First-principles data

compound & symmetry & case & theory & remark & ω$_{max}$(Γ) [cm^-1] \\
\hline
trigonal Zn$_5$Mg$_3$O$_8$ & P3m1, no. 156 & - & r2SCAN meta-GGA & without LO-TO splitting & 644 \\
tetragonal InBSb$_2$ & P-4m2, no. 115 & uniaxial strain ∥ [100]: +2%, transverse dimensions constant & DFT (PBEsol) & without LO-TO splitting & 480 \\
Ni6In2N & Fm-3m & - & DFT (PBEsol) & without LO-TO splitting & 571 \\
tetragonal RuLaSi$_3$ & I4mm, no. 107 & - & r2SCAN meta-GGA & without LO-TO splitting & 376 \\
monoclinic MoWSiGe$_3$ & Cm, no. 8 & - & DFT (PBEsol) & without LO-TO splitting & 349 \\
tetragonal Pt$_3$YP & P4mm, no. 99 & -3% biaxial strain parallel to (001) & DFT (PBEsol) & without LO-TO splitting & 457 \\
rhombohedral Cd$_5$Se$_3$Te$_2$ & R3m, no. 160 & - & DFT (PBEsol) & without LO-TO splitting & 190 \\
In5P4Sb & Imm2 & - & DFT (PBEsol) & without LO-TO splitting & 326 \\